Calculated properties

We ran HSE06 on the (010) facet of Hf2NbVN4 (space group Cm, #8) (6.2 Å slab) and found that its theoretical band gap is 0.0 eV. When Cu2CdGeS3Te (space group Cm, #8) is calculated with HSE06, the theoretical band gap is 1.3 eV. When the (10-10) surface of CoAuCuSn3 (space group P-3m1) (10.6 Å film) is calculated with HSE06, the theoretical band gap is 0.0 eV. We ran HSE06 on the (110) facet of HgZnSe2 (space group I-42d, #122) (8.3 Å slab) and found that its theoretical band gap is 1.9 eV. We ran BEEF-vdW on MoFePtNi (space group I-4m2) and found that its theoretical band gap is 0.0 eV. We ran r2SCAN+rVV10 on the (10-10) facet of wurtzite LiBr (14.3 Å slab) and found that its theoretical band gap is 5.6 eV. Experiment gives bulk LiBr (NaCl structure, Fm-3m) a band gap of 7.6 eV. When VWGe4 (space group P4/mmm, #123) is calculated with r2SCAN+rVV10, the theoretical band gap is 0.0 eV. We ran LDA on AlB2-type YB2 and found that its theoretical band gap is 0.0 eV. When it is measured, the band gap is 0 eV (metallic, no gap). When the (100) facet of Cd3Hg2S3Se2 (space group C2, #5) (9.4 Å slab) is calculated with HSEsol, the theoretical band gap is 2.0 eV. We ran PBEsol on ZrNbFe2As2 (space group Pmn21, #31) and found that its theoretical band gap is 0.0 eV. We ran HISS on a sheet of HfVSe3Te (space group Cm) (1 layer) and found that its theoretical band gap is 0.0 eV. We ran PBEsol on Rb2K2Mg4Bi3Sb (space group I4mm) and found that its theoretical band gap is 0.6 eV. We ran PBEsol on Hf3Zr3CoIn2 (space group P-62m) and found that its theoretical band gap is 0.0 eV. When the (100) facet of Pb4SnSe5 (space group C2/m, #12) (6.2 Å slab) is calculated with r2SCAN+rVV10, the theoretical band gap is 0.6 eV. We ran HSE06 on FeNi5Ga2 (space group I4/mmm) and found that its theoretical band gap is 0.0 eV. We ran HSE06 on the (10-10) facet of Hf2Te3 (space group R-3, #148) (7.9 Å slab) and found that its theoretical band gap is 0.0 eV.